Simulation summary

Crystal, Symmetry, Case, Theory, Remark, Result, experiment
Hg2SeTe, P3m1, "neutral Se-on-Hg antisite (next to 1 Se and 3 Te), 36-atom cell, from the pure elements", vdW-DF, doubtful: it includes the strain energy of another functional's geometry, E_form 1.56 eV, -
TiIrO4, No. 65, "(100) face, 9.6 Å thick film", PBEsol, -, work function Φ 5.90 eV, -
SnSi3, No. 10, "(100) face, 5.7-Å-thick slab passivated with hydrogen", r²SCAN, -, calculated smallest direct gap 1.533 eV, -
ScAlTaNbO8, No. 3, -, LDA, doubtful: it includes the strain energy of another functional's geometry, formation energy per atom -3.38 eV/atom, -
KLaTa2O6, No. 65, "phosphorus incorporated on the oxygen sublattice (site 1 of 3), 1 in every 18 substituted", PBE, -, D(E) averaged from about 0.4 eV below to about 0.4 eV above E_F 0.285 states/eV per atom, -
TeS3, No. 229, -, AM05, -, D(E) averaged from about 0.4 eV below to about 0.4 eV above E_F 0.623 states/eV per atom, -
FeB-type YNi, No. 62, "(010) face, 6.1 Å thick film", PBEsol, -, work function Φ 3.54 eV, -
GeSi2N4, No. 160, "sulfur incorporated on the nitrogen sublattice (site 4 of 4), 1 in every 16 substituted", PBE, -, unit cell dimension a 5.725 Å; c 14.05 Å; mean distance between the dopant and its 4 nearest neighbours 2.234 Å; lattice volume change on a per-atom basis 5.300 %, -
PdNiAu2, P4/mmm, -, RPBE, -, D(E) averaged from about 0.2 eV below to about 0.2 eV above E_F 1.173 states/eV per atom; ⟨v_F⟩ 2.752 10⁵ m/s; spin polarization P close to the Fermi level -63.17 %; largest on-site spin moment 0.485 μB, -
PtCuAl4, I422, -, LDA, -, unit cell dimension a 6.049 Å; c 4.909 Å, -
Cu2ClBr, No. 26, -, SevenNet-0 (machine-learned potential), -, formation energy per atom -0.39 eV/atom, -
LiC6, No. 191, "(10-10) face, 11.2 Å thick film", PBEsol, -, work function Φ 5.57 eV, -
Co, Fm-3m, "neutral Co vacancy, 27-atom cell, from the pure elements", MACE-MPA-0 (machine-learned potential), -, E_form 1.81 eV, "Co (fcc, Fm-3m): vacancy formation energy 1.25 eV (polycrystal, 833 to 1333 K, inferred from quenched-in internal friction, attribution to single vacancies uncertain, quenching)"
GeSi9, R3m, "Ga substituting for Si (site 5 of 9), 1 in 36", r2SCAN+rVV10, doubtful, net spin magnetic moment per cell 0.482 μB; largest on-site spin moment 0.042 μB, -
LaY3O6, No. 156, -, r2SCAN+rVV10, -, formation energy per atom -3.83 eV/atom, -
CrMnP2S6, No. 5, "2D form, 1-layer-thick film", LDA, -, total magnetic moment per atom 0.70 μB per atom, -
CuPt-ordered GaAlAs2, -, "(11-20) face, 8.1 Å thick film", HSE06, -, calculated E_gap 1.77 eV, -
modified-fluorite ruthenium(IV) oxide, -, "(001) face, 9.6 Å thick film", PET-OMat-S (machine-learned potential), -, γ_surf 1.45 J/m2, -
Cd8S4Se3Te, No. 6, "phosphorus incorporated on the selenium sublattice (site 1 of 3), 1 in every 6 substituted", PBE, -, unit cell dimension a 7.494 Å; unit-cell parameter b 4.250 Å; c 14.40 Å; mean distance between the dopant and its 4 nearest neighbours 2.520 Å; lattice volume change on a per-atom basis -1.047 %, -
lanthanum tritelluride (LaTe3), No. 63, -, PBE+D3(BJ), -, volume per atom 31.1 Å³/atom, -
η2-AlCu, -, "(100) face, 10.9 Å thick film", r²SCAN, -, work function Φ 4.10 eV, -
Mg6Zn5In, No. 44, -, PBE, -, formation energy per atom -0.03 eV/atom, -
FeCoNi, No. 107, "(100) face, 4.9 Å thick film", BLYP, doubtful: it includes the strain energy of another functional's geometry, γ_surf 1.93 J/m2, -
Mg3Zn2HgO6, No. 5, "(100) face, 9.8 Å thick film", r2SCAN+SOC, -, calculated E_gap 1.68 eV, -